DFT results

[LAK on r2SCAN geometries] F-doped InGaZnO4 (R3m, 6.25% of O sites substituted, 3.1×10²¹ cm⁻³), crystal with Ga and Zn in separate layers, periodic array of neutral dopants, site beside 1 Ga and 3 Zn, at the undoped r2SCAN lattice, site symmetry 3m, no spin-orbit coupling (remark: not checked against measurements; another form is close in energy, and other methods may prefer it): shift of the valence band edge on doping (aligned at the host's cores) = -0.278 eV, spectral weight kept by the valence band edge = 71 %, share of the valence band edge on F = 0.9 %, shift of the conduction band edge on doping (aligned at the host's cores) = -0.176 eV, spectral weight kept by the conduction band edge = 98 %, share of the conduction band edge on F = 0.9 %
[LAK on r2SCAN geometries] InP (F-43m) with Si replacing 1.56% of the In atoms (3.1×10²⁰ cm⁻³), ordered doping with neutral centers, lattice parameters constrained to undoped r2SCAN+rVV10 values, excluding spin-orbit coupling (remark: not checked against measurements): shift of the valence band edge on doping (aligned at the host's cores) = -0.024 eV, spectral weight kept by the valence band edge = 97 %, share of the valence band edge on Si = 0.1 %, shift of the conduction band edge on doping (aligned at the host's cores) = -0.093 eV, spectral weight kept by the conduction band edge = 90 %, share of the conduction band edge on Si = 2.5 %